DFT results

When the reaction Sr-O + NH3 → Sr-NH2 + H-O of one molecule with one Sr-O bond in amorphous SrTiO3 (at one 2.61 Å bond picked for a low product, with the attacked Sr bonded to 8 O, and the leaving O to 1 Ti and 3 Sr at angles of 87°, 104° and 159° to the bond, with the molecule beside it, before it reacts) is calculated with r²SCAN+rVV10 (remark: a learned potential made the glass; other bonds change too), the distance from the attacked Sr to the leaving O is 2.66 Å, the distance from the attacked Sr to the molecule's N is 2.93 Å, the distance from the molecule's N to the transferred H is 1.04 Å and the distance from the leaving O to the transferred H is 1.80 Å.